Computed values

According to AM05, Nb$_{2}$O$_{3}$ (niobium oxide) [C2/c] has a DOS within ~0.4 eV of E$_{F}$ of 0.266 states/eV per atom.